First-principles data

[r2SCAN] zinc(II) oxide (ZnO) (space group P6₃mc), wurtzite structure, in tension along [2-1-10], other stresses relaxed (remark: not checked against measurements): engineering tensile strain at peak stress = 17.5 %
[r2SCAN] SiC (space group P63mc), 4H polytype, in tension along [2-1-13], other stresses relaxed (remark: not checked against measurements): engineering tensile strain at peak stress = 16.5 %
[r2SCAN] Ge (space group Fd-3m), in tension along [111], other stresses relaxed (remark: not checked against measurements): engineering tensile strain at peak stress = 17.5 %
[optB88-vdW] C (space group P63/mmc), graphitic structure, in tension along [10-10], other stresses relaxed (remark: not checked against measurements): engineering tensile strain at peak stress = 18.5 %
[PBEsol] silicon dioxide (SiO₂) (space group P3₁21), α-quartz structure, in tension along [10-1-1], other stresses relaxed (remark: not checked against measurements; the functionals may not fail in the same way; the indices depend on the axes' setting, which may be turned 180° about c from the usual one): engineering tensile strain at peak stress = 4.1 %
[PBEsol] Si3N4 (space group P63/m), β-Si3N4-type structure, in tension along [0001], other stresses relaxed (remark: not checked against measurements): engineering tensile strain at peak stress = 22.5 %
[r2SCAN] Al (space group Fm-3m), in tension along [110], other stresses relaxed (remark: not checked against measurements): engineering tensile strain at peak stress = 12.5 %
[r2SCAN] calcium difluoride (CaF₂) (space group Fm3̄m), fluorite-type structure, in tension along [110], other stresses relaxed (remark: not checked against measurements; in r2SCAN an instability sets in before the peak): engineering tensile strain at peak stress = 25 %
[PBEsol] W (space group Im-3m), in tension along [100], other stresses relaxed (remark: not checked against measurements): engineering tensile strain at peak stress = 15 %
[r2SCAN] titanium mononitride (TiN) (space group Fm3̄m), in tension along [111], other stresses relaxed (remark: not checked against measurements; in r2SCAN an instability sets in before the peak): engineering tensile strain at peak stress = 42.5 %
[PBEsol] niobium metal (Nb) (space group Im3̄m), in tension along [110], other stresses relaxed (remark: not checked against measurements; in r2SCAN an instability sets in before the peak): engineering tensile strain at peak stress = 40 %
[r2SCAN] ruthenium metal (Ru) (space group P6₃/mmc), in tension along [2-1-10], other stresses relaxed (remark: not checked against measurements): engineering tensile strain at peak stress = 12.5 %